{"formula": "V_O with added H near the a-HfO2/a-InGaZn4O7 interface", "case": "0.2 Å into the a-HfO2 from interface 1", "xc": "DFT (r2SCAN)", "remark": "one site in one model; shallow levels aren't counted; the passivant doesn't stay bonded at the defect; includes a wider rearrangement of the stack", "only stable charge state within the gap of amorphous InGaZn4O7 [e]": 3}